Compound, Space group, Case, expt., Theory, Remark, Static dielectric constant ε0
Sr2RuH6, #225, "biaxial ε∥ = +2%, (001) plane", -, r²SCAN+D3(BJ)-ATM, -, 10.1
LuAlCO, #166, -, -, PBEsol, -, 22.2
Sr3Sc2O6, #139, "biaxial ε∥ = -2.4%, (001) plane", -, r²SCAN, -, 19.0
Cs2N3Br, #127, -, -, PBEsol, -, 7.0
CsKTe, R-3m, -, -, r²SCAN, -, 5.9
ditantalum pentoxide, #59, -, Ta2O5 (phase not stated): static permittivity 26, r²SCAN+D3(BJ), -, 41.4
Ca3PbF8, #221, -, -, PBEsol, -, 10.7
ordered Hg0.25Zn0.75S, #8, -, -, PBEsol, doubtful, 10.8